Bi2SbGaTe6, P substituting for Te (site 5 of 6) in a sheet, 1 in 12
functional: HSE06 hybrid DFT
remark: doubtful
work function: 5.39 eV

Al1 Pt1 Sc1(001) surface (space group Pnma, #62), 11.3 Å thick layer
functional: HSE06 hybrid DFT
work function: 3.57 eV

Nb5 Ta2 (space group R-3m, #166)
functional: r2SCAN+SOC
density of states within about 0.2 eV of the Fermi level: 1.351 states/eV per atom

MgCu3Zn9 (space group P-1)
functional: N12
density of states within about 0.4 eV of the Fermi level: 0.284 states/eV per atom

Hf1 S6 Ti1 Zr1 (space group Cm, #8)
functional: r2SCAN+D3(BJ)
remark: doubtful
mean electron effective mass: 0.78 m_e

WMoSe2Te2 (space group Pmm2), neutral Te vacancy (next to 3 Mo), 24-atom cell
functional: HSE06 hybrid DFT
computed widest gap near the Fermi level: 0.379 eV
computed gap between filled and empty levels: 0.379 eV

Nb2VFe (space group P4/mmm)
functional: OFR2
density of states within about 0.4 eV of the Fermi level: 0.908 states/eV per atom

In1 Sb5 Se4 Te5 (space group Cm, #8), 2D sheet, 2L
functional: r2SCAN+D3(BJ)
cleavage energy: 0.30 J/m2

Hf1 Sb1 Y1 (space group P4/nmm, #129), V_{Hf}[0], vs. pure elements, 24 atoms/cell
functional: DFT (PBEsol)
formation energy: 1.55 eV

Pd2 Y3 Zn1 (space group P4/mmm, #123), Co_{Pd}, sublattice concentration 1/8
functional: DFT (PBEsol)
substitution energy: 1.58 eV

MgMoPt6 (space group P4/mmm), Al substituting for Mg, 1 in 4
functional: r2SCAN+SOC
density of states within about 0.4 eV of the Fermi level: 0.656 states/eV per atom

Pb1 Sn3 Te4 (space group Cmmm, #65)
functional: HSE06 hybrid DFT
computed widest gap near the Fermi level: 0.305 eV
computed gap between filled and empty levels: 0.305 eV

LuB2C (space group Pbam), (100) surface, 13.3 Å film
functional: DFT (PBEsol)
surface energy: 2.89 J/m2

Y4As2SbBi (space group P2/m)
functional: DFT (PBEsol)
computed band gap: 0.00 eV

Al1 As1 In1 Sb1 (space group Pmn2_1, #31), V_{As}[0], 32 atoms per supercell
functional: r2SCAN meta-GGA
mean outward shift of the defect site's first shell of neighbours: -0.206 Å
largest shift of a host atom: 0.622 Å

orthorhombic GdScO3
functional: DFT (PBEsol)
formation energy: -3.60 eV/atom

Au5Cu (space group P-62m), Zn substituting for Au (next to 9 Au and 3 Cu), 1 in 30
functional: DFT (PBEsol)
remark: doubtful: the average over energy may be far from the value at the Fermi level itself, and can even change the other way
density of states within about 0.4 eV of the Fermi level: 0.332 states/eV per atom

As1 Au1 Sr1(11-20) surface (space group P6_3/mmc, #194), 8.9 Å thick layer
functional: PET-MAD-S 1.6 (machine-learned potential)
surface energy: 0.78 J/m2

Ag1 Al3 Cu1 Pt1 (space group Pmm2, #25)
functional: DFT (PBEsol)
density of states within about 0.4 eV of the Fermi level: 0.396 states/eV per atom

Al1 Ca2 F8(100) surface (space group C2/m, #12), 8.8 Å thick layer
functional: PET-MAD-S 1.6 (machine-learned potential)
surface energy: 0.73 J/m2

B1 Ca1 N1 Ru1 (space group P4/nmm, #129)
functional: TM
density of states within about 0.4 eV of the Fermi level: 0.508 states/eV per atom

Bi1 K2 Na1(10-10) surface (space group P6_3/mmc, #194), 9.8 Å thick layer
functional: DFT (PBEsol)
ionization energy: 2.46 eV

Al4 Cu2 Ir2 Ru1 (space group C2, #5), Co_{Ru}, sublattice concentration 1/4
functional: HSE06 hybrid DFT
remark: doubtful: the cell isn't fully relaxed
substitution energy: -0.47 eV

La3 O6 Sc1 (space group Amm2, #38)
functional: r2SCAN meta-GGA
formation energy: -3.70 eV/atom

Ga3AlSb4 (space group Pm), neutral Sb vacancy (site 4 of 4), 32-atom cell, from the pure elements
functional: DFT-LDA
remark: doubtful: it includes the strain energy of another functional's geometry
formation energy: 3.33 eV

Cl6 K1 Rb2 Rh1 (space group P-3m1, #164), Te_{Cl}, sublattice concentration 1/18
functional: r2SCAN+rVV10
computed gap between filled and empty levels: 0.602 eV

Ge4 Ir1 (space group P3_121, #152), Sc_{Ir}, sublattice concentration 1/6
functional: r2SCAN meta-GGA
lattice constant a: 6.229 Å
lattice constant c: 8.066 Å
mean distance from the doped site to its 8 nearest neighbours: 2.804 Å
change in volume per atom: 2.881 %

Al4 As2 Ga1 P3(010) surface (space group Cm, #8), 7.8 Å thick layer
functional: r2SCAN meta-GGA
computed smallest direct gap: 1.676 eV

B1 Ga3 P4 (space group Amm2, #38)
functional: r2SCAN meta-GGA
lattice constant a: 3.692 Å
lattice constant b: 7.399 Å
lattice constant c: 10.53 Å

Ca1 Cl6 Cs1 Mn1 (space group C2, #5), O_{Cl} (site 1 of 3), sublattice concentration 1/18
functional: GW (G₀W₀@r2SCAN)
remark: doubtful
computed widest gap near the Fermi level: 2.881 eV

Cu3 Hf5 (space group P4/mmm, #123), V_{Cu}[0] (13-fold site), 32 atoms per supercell
functional: r2SCAN+SOC
density of states within about 0.4 eV of the Fermi level: 0.744 states/eV per atom

Al2PSb (space group Pmn21)
functional: DFT (PBEsol)
formation energy: -0.28 eV/atom